First-principles data

With PET-MAD-S 1.6+D3(BJ) (machine-learned potential), we obtain for Mo2SeTe3 (No. 156) (ε_[11-20] = -1%, uniaxial) an energy relative to the unstrained cell of 0.962 meV/atom and a uniaxial stress, positive in tension of -1.296 GPa.
With CHGNet 0.3.0 (machine-learned potential), we obtain for MnFe4B2P (No. 140) (under biaxial strain of -3% in the (100) plane) an energy relative to the unstrained cell of 7.134 meV/atom and a mean in-plane stress, positive in tension of -3.845 GPa.
Calculations on IrIn (No. 221) (under biaxial strain of +1% in the (001) plane) with PET-OMat-S (machine-learned potential) yield an energy relative to the unstrained cell of -0.185 meV/atom and a mean in-plane stress, positive in tension of 0.346 GPa.
Calculations on SnSi4C5 (No. 119) (shear strain of +5.4% between the [100] and [001] directions) with DFT-PBE yield an energy relative to the unstrained cell of 19.78 meV/atom and a shear stress of 10.16 GPa.
With CHGNet 0.3.0+D3(BJ) (machine-learned potential), we obtain for Mo2TeS3 (No. 8) (ε_[001] = +1%, uniaxial) an energy relative to the unstrained cell of 0.654 meV/atom and a uniaxial stress, positive in tension of 1.102 GPa.
With LAK, we obtain for Sr2NCl (No. 166) (under biaxial strain of -4.5% in the (0001) plane) an energy relative to the unstrained cell of 39.39 meV/atom and a mean in-plane stress, positive in tension of -6.094 GPa.
With SevenNet-0 (machine-learned potential), we obtain for BeHgZn2Te4 (No. 5) (under biaxial strain of +1.6% in the (001) plane) an energy relative to the unstrained cell of 3.165 meV/atom and a mean in-plane stress, positive in tension of 1.084 GPa.
Calculations on Na2TaNbO6 (No. 225) ([110] axis strained by +2%, remaining dimensions unchanged) with DFT-PBEsol yield an energy relative to the unstrained cell of 4.740 meV/atom and a uniaxial stress, positive in tension of 6.509 GPa.
With MEAM (force field), we obtain for 3C-SiC (ε_[110] = +2%, uniaxial) an energy relative to the unstrained cell of 4.233 meV/atom and a uniaxial stress, positive in tension of 6.550 GPa.
With PBE+D3(BJ), we obtain for WMoS2Se2 (No. 187) (under biaxial strain of +3% in the (0001) plane) an energy relative to the unstrained cell of 24.83 meV/atom and a mean in-plane stress, positive in tension of 6.948 GPa.
With DFT-PBE, we obtain for rutile TiO2 (P42/mnm) (+1.2% biaxial strain in the (001) plane) an energy relative to the unstrained cell of 3.038 meV/atom and a mean in-plane stress, positive in tension of 3.812 GPa.
With PET-OMat-S (machine-learned potential), we obtain for a sheet of NbSn2SSe5 (both in-plane lattice constants changed by +1%) an energy relative to the unstrained cell of 1.627 meV/atom and a mean in-plane stress, positive in tension of 0.604 N/m.
With r²SCAN+D3(BJ), we obtain for Hg2Zn5S6Te (No. 160) (+2% biaxial strain in (0001), no Poisson relaxation) an energy relative to the unstrained cell of 7.600 meV/atom and a mean in-plane stress, positive in tension of 2.776 GPa.
With DFT-PBEsol, we obtain for Mg4ZnCdO6 (No. 6) (+1% biaxial strain in (001), no Poisson relaxation) an energy relative to the unstrained cell of 2.337 meV/atom and a mean in-plane stress, positive in tension of 3.670 GPa.
With DFT-PBE, we obtain for Mg2Zn3O5 (No. 160) (under biaxial strain of -2.4% in the (0001) plane) an energy relative to the unstrained cell of 11.31 meV/atom and a mean in-plane stress, positive in tension of -6.059 GPa.
With DFT-PBEsol, we obtain for LiAlS2 (No. 156) (+3% biaxial strain in (0001), no Poisson relaxation) an energy relative to the unstrained cell of 12.40 meV/atom and a mean in-plane stress, positive in tension of 3.363 GPa.
Calculations on a sheet of MoSSe (+0.5% in-plane uniaxial strain perpendicular to the shortest lattice vector) with DFT-PBEsol yield an energy relative to the unstrained cell of 0.227 meV/atom and a uniaxial stress, positive in tension of 0.607 N/m.
Calculations on FePtNi6 (Pmm2) (-1% biaxial strain in the (010) plane) with EAM (force field) yield an energy relative to the unstrained cell of 1.967 meV/atom and a mean in-plane stress, positive in tension of -2.776 GPa.
Calculations on GeSi11 (No. 8) (under biaxial strain of -1.6% in the (001) plane) with DFT-r2SCAN yield an energy relative to the unstrained cell of 6.628 meV/atom and a mean in-plane stress, positive in tension of -3.330 GPa.
Calculations on Cd4SSeTe2 (P3m1) (-0.75% biaxial strain in the (0001) plane) with MACE-MPA-0 (machine-learned potential) yield an energy relative to the unstrained cell of 0.800 meV/atom and a mean in-plane stress, positive in tension of -0.530 GPa.
With PET-MAD-S 1.6 (machine-learned potential), we obtain for rock-salt ScN (Fm-3m) (+1.5% uniaxial strain along [001]) an energy relative to the unstrained cell of 2.721 meV/atom and a uniaxial stress, positive in tension of 5.188 GPa.
With MACE-MPA-0 (machine-learned potential), we obtain for LaRh3Ga2 (No. 191) (under biaxial strain of -2% in the (0001) plane) an energy relative to the unstrained cell of 10.74 meV/atom and a mean in-plane stress, positive in tension of -5.016 GPa.
Calculations on NiCu7 (No. 12) (+2.4% biaxial strain in (001), no Poisson relaxation) with EAM (force field) yield an energy relative to the unstrained cell of 13.88 meV/atom and a mean in-plane stress, positive in tension of 7.591 GPa.
Calculations on wurtzite CdS (P63mc) (-2.4% biaxial strain in the (0001) plane, other dimensions held) with DFT-PBE yield an energy relative to the unstrained cell of 13.44 meV/atom and a mean in-plane stress, positive in tension of -3.270 GPa.